Calculated properties

- diffusion of the pair of substitutional As and a vacancy on Si sites along the (211) twin boundary in C11b WSi2: PBEsol (remark: not checked against measurements) E_seg relative to the same defect in bulk WSi2 (negative = bound) -0.87 eV